First-principles data

Calculations on Bi2InS4I (space group C2/m) (+3% equibiaxial strain in (001)) with DFT-PBEsol yield an electron effective mass m* of 0.36 mₑ. Calculations on ordered AlGaS2.5Se0.5 (space group C2) with DFT-r2SCAN yield an electron effective mass m* of 0.46 mₑ. With DFT-r2SCAN, we obtain for C27H20OS2 (space group P-1) an electron effective mass m* of 5.08 mₑ. With DFT-r2SCAN, we obtain for Al6AsP5 (space group Cm) (+2% [001] uniaxial strain, lateral dimensions fixed) an electron effective mass m* of 0.33 mₑ. Calculations on Al2S3 (space group Cm) with DFT-r2SCAN yield an electron effective mass m* of 0.48 mₑ. Calculations on orthorhombic ZnGeN2 (space group Pna21) (+1.5% uniaxial strain along [100]) with DFT-PBEsol yield an electron effective mass m* of 0.17 mₑ. Calculations on K3SeO4F (space group P-43m) with optB88-vdW yield an electron effective mass m* of 0.60 mₑ. Calculations on GaLuO3 (space group Cmcm) with AM05 yield an electron effective mass m* of 0.31 mₑ. Calculations on chalcopyrite CuGaTe2 (-1.5% [100] uniaxial strain) with TASK yield an electron effective mass m* of 0.11 mₑ. Calculations on RbLi2BrCl2 (space group Immm) (+0.8% [010] uniaxial strain) with DFT-r2SCAN yield an electron effective mass m* of 0.41 mₑ. Calculations on GaAs5Se6Te3 (space group P3m1) with r²SCAN+D3(BJ) (remark: doubtful: the gap is so narrow that the bands may be inverted) yield an electron effective mass m* of 0.30 mₑ. Calculations on NaLiScSbS4 (space group P2/m) with DFT-PBEsol yield an electron effective mass m* of 0.76 mₑ. Calculations on ordered Cd0.75Hg0.25S (space group Amm2) (-1.5% equibiaxial strain in (010)) with DFT (LDA) yield an electron effective mass m* of 0.10 mₑ. With DFT (LDA), we obtain for Ca2Al2Se5 (space group P-3m1) an electron effective mass m* of 0.18 mₑ. With AM05, we obtain for Na2SiMoN4 (space group I-4) ((001) plane strained biaxially by +4.5%, remaining dimensions unchanged) an electron effective mass m* of 1.18 mₑ. With DFT-r2SCAN, we obtain for Mg3Zn3Se5Te (space group P3m1) an electron effective mass m* of 0.18 mₑ.